DFT results

Ir₂VTe₂ [Pbam] / r2SCAN+rVV10 / barrier to sliding 1.07 meV/Å² / barrier to sliding, at the harder gap if there are two 1.07 meV/Å²
Sc₈NiIn₂₃ [P4/mmm] / r²SCAN / density 7.21 g/cm³ / energy above competing phases 16 meV/atom / cohesive energy 3.27 eV/atom / states at Fermi level 0.35 per eV per atom
Sc₃Fe₂Si₃ [Cmcm] / a learned potential, on slabs that it relaxed and DFT didn't / mean surface energy of the equilibrium shape, from slabs that a learned potential relaxed and DFT didn't 2.02 J/m² / share of the equilibrium shape on its main form of face, from slabs that a learned potential relaxed and DFT didn't 20 % / flatness of the equilibrium shape, from slabs that a learned potential relaxed and DFT didn't 1.214 / elongation of the equilibrium shape, from slabs that a learned potential relaxed and DFT didn't 1.09 / sphericity of the equilibrium shape, from slabs that a learned potential relaxed and DFT didn't 0.95
Y₈As₄S₃ (201̄) surface [C2/m] / r²SCAN / surface energy 0.75 J/m2